First-principles data

At the PET-OMat-S (machine-learned potential) level, InGaNSb in Pmn21 shows a lowest optical phonon at the zone centre (negative if imaginary) of 48.70 cm⁻¹.

At the optB88-vdW level, SrTe in P63/mmc (at 4.5 GPa) shows a lowest optical phonon at the zone centre (negative if imaginary) of 93.56 cm⁻¹.